First-principles data

Compound; Symmetry; System; Theory; Result
HfTi3O8; Immm; +1.2% biaxial strain in the (001) plane; PET-MAD-S 1.6 (machine-learned potential); cell volume per atom 11 Å3/atom
Al2 N1 P1; P3m1; -; PET-OMAD-S (machine-learned potential); "Hill shear modulus 45.91 GPa; Hill Young's modulus EH 121.1 GPa; elastic constant C11 168.0 GPa; elastic constant C12 76.11 GPa; elastic constant C13 66.51 GPa; elastic constant C33 264.6 GPa"
ThSbTe; P4/nmm; +1% biaxial strain in the (001) plane; r²SCAN; lattice strain Δd/d0 of the (001) planes -0.809 %
Co1 Mg1 O2; Pmc2_1; (001)-plane biaxial strain: -0.75%; GGA-PBEsol; "highest spin moment of any atom 2.276 μ_B; ΔE vs. the undeformed cell 0.787 meV atom⁻¹; mean biaxial stress (tension positive) -1.325 GPa"
AlCl3 (aluminium trichloride); Pm-3m; -; HSE; theoretical VBM–CBM gap 1.7 eV
Ga2 Se1 Te2; C2/m; -; PBE+D3(BJ); "crystal density 6.032 g cm⁻³; mean nearest-neighbour distance 2.599 angstrom; lattice parameter a 14.93 angstrom; unit cell dimension b 3.800 angstrom; unit cell dimension c 9.555 angstrom; angle β between the conventional lattice vectors a and c 105.8 degrees"
Cd2 S1 Te1; P4/mmm; -; PET-OMat-S (machine-learned potential); bulk modulus K 53 GPa
Ga3 O6 Y1; R3; (0001) in-plane biaxial strain of -3%, no out-of-plane cell relaxation; GGA-PBE; average electron effective mass 0.30 m_0